Simulation summary

| formula | space group | case | theory | result | expt. |
|---|---|---|---|---|---|
| A-La2O3 | - | under uniaxial strain of +1.5% in the [1-100] direction | r2SCAN0 | calculated minimum direct energy gap 6.496 eV; strain energy Es 1.004 meV/atom; uniaxial stress σ (positive in tension) 1.389 GPa | La2O3 (C-form, Ia-3): optical gap 5.6 eV (film, onset of strong absorption, UV absorption edge) |
| Ba2GaVO6 | Fm-3m | on the lattice of Ba2GaTaO6 | r²SCAN | calculated minimum direct energy gap 1.712 eV | - |
| α-PbF2 | Pnma | - | RS-DDH | calculated minimum direct energy gap 6.710 eV | PbF2 (CaF2 type, Fm-3m): band gap 5.0 eV (approximate) |
| Sn4SSeTe2 | R3m | - | revPBE0 | calculated minimum direct energy gap 1.067 eV | - |
| IrTeCl | P3m1 | - | HSE06+D3(BJ) | calculated minimum direct energy gap 2.471 eV | - |
| CN2OS2 | P212121 | - | GW (G0W0@PBEsol) | calculated minimum direct energy gap 4.821 eV | - |
| SrO | P63/mmc | hexagonal wurtzite as starting point | DFT-LDA | calculated minimum direct energy gap 2.596 eV | SrO (phase not stated): smallest direct gap 5.79 eV (2 K, at X) |
| LaAlSeS | Pm | ε_biax = +1.6% in the (001) plane, all other strains zero | HISS | calculated minimum direct energy gap 1.673 eV; strain energy Es 5.806 meV/atom; average in-plane stress (tensile positive) 2.386 GPa | - |